1. SrBi2O6 (P-31m), Hf substituting for Bi, 1 in 6: vdW-DF-cx substitutional energy -6.58 eV
2. Ba2RuIrGa6 (Fm-3m), Pd substitutional on Ru, site fraction 1/4: DFT (PBEsol) (remark: doubtful) substitutional energy -0.19 eV
3. Y5Ir3 (P6_3/mcm), Lu substitutional on Y (14-fold site), site fraction 1/20: r²SCAN+SOC (remark: doubtful: it includes the strain energy of another functional's geometry) substitutional energy -0.25 eV
4. Ta3NbMoS10 (Cm), Se substitutional on S (site 7 of 10), site fraction 1/30: HSE06+D3(BJ) (remark: doubtful: the cells may differ in a second way, such as a distortion that only some of them made, so their differences needn't come from the stated change) substitutional energy 0.51 eV
5. TiIrZnGa (F-43m), Sn substitutional on Ga, site fraction 1/8: MACE-MPA-0 (machine-learned potential) substitutional energy 0.70 eV
6. Cu3SbSe4 (P-43m), Bi substitutional on Se, site fraction 1/16: vdW-DF-cx (remark: doubtful: it includes the strain energy of another functional's geometry) substitutional energy 1.14 eV
7. HgZn2S3 (R3m), Al substitutional on Zn (site 1 of 2), site fraction 1/8: DFT (r2SCAN) substitutional energy 0.46 eV
8. NpIn3 (Pm-3m), Y substituting for Np, 1 in 8: SOGGA11 (remark: doubtful) substitutional energy -3.43 eV